First-principles data

With r2SCAN+rVV10, we obtain for the band of the bend of OH bonded to two Hf (the higher in wavenumber of 2 such; 4 modes per cell) on aminated monoclinic HfO2(001), with 3.8 bridging NH2 and 3.8 bridging OH per nm² (simulation cell of 1.1 nm²) (remark: not checked against measurements) an IR band intensity per simulation cell (electric field along the surface normal) of 2.0 km/mol.

Calculations on an extra Rh atom in amorphous Ta50N32O18 (relaxed from the largest voids, mean over sites) with RPBE on r2SCAN geometries (remark: not checked against measurements; a learned potential made the glass; the glass settled further at some sites) yield an insertion energy relative to bulk Rh of 0.07 eV.

With transition-state theory on r2SCAN+rVV10, we obtain for the reaction Hf(NMe2)4 → Hf(NMe2)3* + NMe2* (Hf(NMe2)4 = tetrakis(dimethylamido)hafnium) at a full inhibitor layer of 3-hexyne (bound by hexyne → C6H9* + ½ H2; 3.3 per nm²) on pristine Mo(110) (in-plane cell area 1.54 nm², pressure of the gas 10 Pa) (remark: not checked against measurements; a structure isn't fully relaxed; from a constrained structure, not a true saddle; with estimated vibrations) a log10 of the frequency factor for reaction of the adsorbed molecule in s⁻¹ at 250 °C of 9.0 and a log10 of the rate constant from the adsorbed state in s⁻¹ at 250 °C of -23.3.

With rev-vdW-DF2//r2SCAN+rVV10, we obtain for the etch step *AgCl + *Cl → AgCl2(g) (the Ag is an adatom, and takes Cl from the terrace) on Ag(111) with a terrace Cl density of 3.5 per nm² (cell area 1.15 nm²) (remark: not checked against measurements; its electronic state is in doubt; the open-shell product is less sure) a ΔE_rxn (to separated products) of 2.93 eV and an energy cost of releasing the gaseous product from its lowest adsorbed form found of 3.26 eV.

With rev-vdW-DF2, we obtain for an ordered monolayer of the carboxylic acid C11H5F17O2 (R-COOH → RCOO* + H*, R = 1H,1H,2H,2H-perfluorodecyl, H* on a surface anion) on unmodified WO₃(001) in the monoclinic phase (remark: not checked against measurements; a small difference, which magnifies errors; at one density or more, protons moved, so the layer isn't quite the equation's product) a reaction energy ΔEr per molecule inserted into the monolayer (from 1.84 to 3.69 molecules/nm², negative if downhill) of -2.0 eV.

Calculations on the initial uptake of Mo(CO)6 after the inhibitor butanal (100 Pa; a layer with a one-molecule gap in each cell wherever it stays) on pair of bare Mo(110) and, as its reference, amorphous SiO₂ with 4.1 OH/nm² (at 10 Pa precursor) with transition-state theory on rev-vdW-DF2//r2SCAN+rVV10 (no better than guessing on published processes) (remark: this method missed its lab check on sticking probabilities; first steps on ideal surfaces, not a film's selectivity; one patch of a glass that a learned potential made; the slab has a lower form; this approach missed its lab check on selectivity) yield a log10 of the uptake rate ratio of Mo(110) to SiO₂ at 150 °C of -14.9, a log10 of the uptake rate ratio of Mo(110) to SiO₂ at 250 °C of -12.7 and a log10 of the uptake rate ratio of Mo(110) to SiO₂ at 350 °C of -11.1.

Calculations on SiGe etching by aqueous HF₂⁻ plus NH₄⁺ (cluster Ge(SiH₃)(OH)₂-SiH₃, Ge-Si bond broken) (associative mechanism, 3 additional explicit waters, preformed etchant complex at 1 mol/L) with PBE0-D3(BJ)/SMD//B3LYP-D4 (remark: this method missed its lab check; the change with temperature is unreliable; ωB97M-V's barriers for Ge and SiGe are far above those from measured etch rates) yield a log10 of the per-bond transition state theory rate in s⁻¹ at 80 °C with 1 M preformed etchant complex of -7.9.

Calculations on the reaction Ni(tmeda)* → Ni* + tmeda* on Al/Ni-terminated NiAl(110) (tmeda: tetramethylethylenediamine) with optB88-vdW//rev-vdW-DF2 (remark: the same calculation in rev-vdW-DF2 missed its lab check; DFT didn't follow the whole path) yield an activation energy (Ea) relative to the adsorbed reactant state of 0.92 eV.